The reaction Si-O + H2 → Si-H + H-O of one molecule with one Si-O bond in non-crystalline La2Si2O7 (product, representative 1.61 Å bond, attacked Si with 4 O neighbours, leaving O with 1 Si + 2 La neighbours at 95° and 139° to the bond) was studied in r2SCAN+rVV10 (remark: a learned potential made the glass; other bonds change too; the attacked bond doesn't fully break), where its Si(attacked)–O(leaving) distance equals 1.85 Å, its interatomic distance from the attacked Si center to the attacking H of the reacting molecule equals 1.53 Å, its r(attacking H···transferred H) equals 3.06 Å and its internuclear distance r from the migrating H to the leaving-group O equals 1.00 Å. Within r2SCAN+rVV10, the reaction Si-O + HBr → Si-Br + H-O of one molecule with one Si-O bond in amorphous SiOCN with 11 at.% H (Si40O40N18C10H14 model) (at one 1.61 Å bond picked as typical, with the attacked Si bonded to 2 O, 1 N and 1 C, and the leaving O to 2 Si at an angle of 152° to the bond, in the product) (remark: the glass is a bond-switching model; the attacked bond doesn't fully break) is found to have a Si(attacked)–O(leaving) distance of 1.74 Å, an interatomic distance from the attacked Si center to the Br of the reacting molecule of 2.61 Å, a Br(molecule)–H(transferred) distance of 4.01 Å and an internuclear distance r from the migrating H to the leaving-group O of 1.02 Å.